{"compound": "Au3Cr", "space_group": "Pm-3m", "method": "r2SCAN meta-GGA", "energy of formation [eV per atom]": -0.1}
{"compound": "Sc6Co2NiPt3", "space_group": "I4mm", "method": "HISS", "remark": "doubtful", "volume [Å³ per atom]": 17}
{"compound": "InZnNbHf", "space_group": "P4mm", "method": "HSE06 hybrid DFT", "elastic constant C13 [GPa]": 81.23, "elastic constant C33 [GPa]": 189.9, "elastic constant C44 [GPa]": 93.27, "Poisson's ratio (Hill average)": 0.287, "longitudinal speed of sound in a polycrystal [km/s]": 4.542, "transverse speed of sound in a polycrystal [km/s]": 2.483}
{"compound": "Ta4CuAg2", "space_group": "Cmmm", "method": "DFT-LDA", "density of states within about 0.2 eV of the Fermi level [states/eV per atom]": 0.823}